First-principles data

formula, space group, case, functional, remark, result
pristine Si₀.₅Ge₀.₅(100) with buckled dimers in a p(2×2) arrangement, -, "O atom (in CO; bonded to C) of reacted Mo(CO)6 (split into C5MoO5 (on Ge and Si) and CO (on Si)), adsorption density 0.82 nm⁻²", r2SCAN ΔSCF on r2SCAN+rVV10 geometries, "not checked against measurements; one random arrangement of the alloy; other products may be lower; less sure, as electrons probably drifted into a level that the hole pulls down", ΔEB(O 1s) vs. O bonded to C in gas-phase molybdenum hexacarbonyl -1.47 eV; final-state (screening) part of the O 1s shift (relative to O bonded to C in gaseous hexacarbonylmolybdenum) -2.51 eV
amorphous Ga-Zn oxide (Ga:Zn = 5:1), -, "O atom (neighbours Ga at 1.89 Å (which has 4 O), Ga at 1.92 Å (5 O), Zn at 1.92 Å (4 O); H at 2.25 Å; 2.25 Å from the defect) at interstitial H (charge -1; as H on metal; nearest metals Ga at 1.6 Å, Ga at 1.7 Å, Ga at 2.8 Å, Ga at 3.0 Å and Ga at 3.1 Å)", r2SCAN ΔSCF, "not checked against measurements; a learned potential made the glass; usually not the lowest form at this charge; without the cell's charged background, about 0.2 eV higher per unit of positive charge", XPS chemical shift ΔEb of the O 1s level relative to its mean in the defect-free film -0.93 eV
ZrHfO₄, Pc, "La–Ti complex (La_Zr–Ti_Hf), polar orthorhombic phase, Hf and Zr in alternate (001) planes, charge -1, atom: O with 1 Ti at 1.85 Å, 1 Zr at 2.11 Å and 1 La at 2.25 Å, 1.9 Å from the defect", PBEsol ΔSCF on r2SCAN geometries, such values missed their lab check, O 1s BE shift referenced to the same crystallographic site in the pristine host -0.30 eV; O 1s core-level binding energy shift relative to the average over O sites in the perfect crystal -0.52 eV
"(010)-oriented β-Ga₂O₃ with a hydroxylated surface (terminal OH: 5.8 × 10¹⁴ cm⁻², bridging OH: 5.8 × 10¹⁴ cm⁻²)", -, "O atom (in C4H10AlO; bonded to C and Al, and to Ga of the surface; accepting an H bond from O) of the adsorbed product of the step O-H* + AlMe2(OiPr) → O-AlMe(OiPr)* + CH4, adsorption density 0.73 nm⁻²", HSE06 ΔSCF on r2SCAN+rVV10 geometries, not checked against measurements; the product may have lower forms, ΔEB(O 1s) relative to gas-phase Al(CH3)2(OiPr) (O bonded to C and Al) -0.19 eV
monoclinic ZrO2, P21/c, "Ge on Zr's site next to Hf on Zr's site, charge -2, atom: O with 1 Ge at 2.03 Å, 1 Zr at 2.05 Å and 1 Hf at 2.07 Å, 2.0 Å from the defect", r2SCAN ΔSCF, such values missed their lab check, "O 1s BE shift referenced to the same crystallographic site in the pristine host -0.36 eV; O 1s core-level binding energy shift relative to the average over O sites in the perfect crystal -0.58 eV; O 1s BE shift due to initial-state effects, relative to the same lattice site in the pristine bulk -0.28 eV; final-state term of the O 1s CLS (referenced to the equivalent site in the defect-free bulk) -0.08 eV"
O-enriched TiN(001)/monoclinic HfO₂(010)/TiN(001) heterostructure (O excess of 3.7 nm⁻²), -, O atom (bonded to 2 Hf at 1.97 to 2.12 Å and 1 La at 2.25 Å; bonded to the added La; 4.4 Å into the monoclinic HfO2(010) from the electrode's outer plane) at La on Hf's site (2.8 Å into the monoclinic HfO2(010) from the electrode's outer plane) in a stack, r2SCAN ΔSCF, atoms' shifts narrowly missed their lab check; one small model of the interface, XPS binding-energy shift of O 1s from the same atom's defect-free value -0.50 eV
amorphous oxide with a metal composition of In:Ga:Zn = 1:2:1, -, "O atom (neighbours Ga at 1.81 Å (which has 4 O), Ga at 1.86 Å (4 O), In at 2.25 Å (4 O); 2.67 Å from the defect) at an O vacancy holding one H (charge -1; as H on metal; the missing O was bonded to 1 In, 1 Ga and 1 Zn; nearest metals Zn at 1.7 Å, Ga at 1.9 Å, In at 2.6 Å, Ga at 3.0 Å and Ga at 3.4 Å)", r2SCAN ΔSCF, "not checked against measurements; a learned potential made the glass; it may ionize in a larger cell; metals trap two of the electrons, and in HSE06 such forms are almost never as stable as charge +1; without the cell's charged background, about 0.2 eV higher per unit of positive charge", XPS chemical shift ΔEb of the O 1s level relative to its mean in the defect-free film -0.14 eV
amorphous oxide with a metal composition of In:Ga:Zn = 3:2:1, -, "O atom (of a hydroxyl; neighbours Ga at 1.87 Å (which has 4 O), In at 2.18 Å (6 O); H at 1.028 Å; 1.03 Å from the defect) at interstitial H (charge +1; as a hydroxyl; nearest metals Ga at 2.3 Å, Zn at 2.5 Å, Ga at 2.7 Å, In at 2.7 Å and Ga at 3.0 Å)", r2SCAN ΔSCF, "a learned potential made the glass; without the cell's charged background, about 0.2 eV higher per unit of positive charge", XPS chemical shift ΔEb of the O 1s level relative to its mean in the defect-free film 1.15 eV
β-Ga₂O₃(2̄01) capped with amorphous Al₂O₃, -, O atom (bonded to 3 Al at 1.76 to 1.84 Å; 2.4 Å from the defect's centre; 1.0 Å into the amorphous Al2O3 from the interface) at an O vacancy (charge 0; 1.9 Å into the amorphous Al2O3 from the interface) in a stack, r2SCAN ΔSCF on HSE06 geometries, atoms' shifts narrowly missed their lab check; one small model of the interface; the glass has partly ordered, XPS binding-energy shift of O 1s from the same atom's defect-free value -0.08 eV
a-In-Zn-O (cation ratio In:Zn = 2:1), -, "O atom (neighbours Zn at 2.16 Å (which has 5 O), In at 2.27 Å (6 O), In at 2.28 Å (5 O), In at 2.28 Å (5 O), In at 2.34 Å (5 O); 2.38 Å from the defect) at an O vacancy holding one H (charge +1; as H on metal; the missing O was bonded to 3 In; nearest metals In at 2.0 Å, In at 2.3 Å, In at 2.4 Å, In at 3.1 Å and In at 3.2 Å)", LAK ΔSCF on r2SCAN geometries, "not checked against measurements; a learned potential made the glass; the structure isn't a minimum in HSE06; without the cell's charged background, about 0.2 eV higher per unit of positive charge", XPS chemical shift ΔEb of the O 1s level relative to its mean in the defect-free film 0.36 eV
SiO₂ on (001) silicon under 1.5% in-plane biaxial compression, -, O atom (bonded to 2 Si at 1.60 to 1.64 Å with an angle of 142°; 2.7 Å from the defect's centre; 1.7 Å into the Si from the interface) at interstitial O (charge 0; 0.1 Å into the Si from the interface) in a stack, PBEsol ΔSCF on HSE06 geometries, atoms' shifts narrowly missed their lab check; one small model of the interface, XPS binding-energy shift of O 1s from the same atom's defect-free value 0.28 eV; contribution of initial-state effects to the oxygen 1s XPS shift compared with the same atom without the defect 0.13 eV; final-state contribution to the O 1s core-level shift relative to the same atom without the defect 0.15 eV
SiO₂ over Si₃N₄, -, O atom (bonded to 3 Si at 1.74 to 1.96 Å; 4.2 Å from the defect's centre; 1.8 Å into the amorphous SiO2 from the interface) at an O vacancy (charge +2; 5.1 Å into the amorphous SiO2 from the interface) in a stack, HSE06 ΔSCF, atoms' shifts narrowly missed their lab check; one small model of the interface, core-level shift (CLS) of O 1s from its mean binding energy inside the pristine (defect-free) amorphous SiO₂ 2.80 eV